DFT results

## Y2GaAlN4 (C2/m, No. 12)
DFT-PBEsol results
θD^el: 526.9 K

## FrAg2CuS2 (C2/m)
DFT-HSE06 results
θD^el: 111.2 K

## Pd7Cu (Fmmm)
DFT-r2SCAN results
θD^el: 265.7 K

## zirconium monoboride (Pnma, No. 62), using the TiB cell parameters
DFT-HSE06 results
θD^el: 772.9 K

## BaZnS2O8 (P-3, No. 147)
DFT-PBEsol results
θD^el: 377.2 K

## HfRhSn (Pnma, No. 62)
DFT-r2SCAN results
θD^el: 264.7 K

## disodium dimolybdate (P-1, No. 2)
DFT-HSE06 results
θD^el: 252.3 K

## YCoIn (C2/m)
DFT-PBEsol results
θD^el: 246.2 K

## RbCuF6 (R-3m, No. 166)
DFT-PBEsol results
θD^el: 141.6 K

## LaWO4 (Cmmm, No. 65)
DFT-r2SCAN results
θD^el: 363.1 K

## MnCoPt6 (P4mm, No. 99)
MACE-MPA-0 (machine-learned potential) results
θD^el: 301.7 K

## RbZnP (P-6m2, No. 187)
DFT-r2SCAN results
θD^el: 297.3 K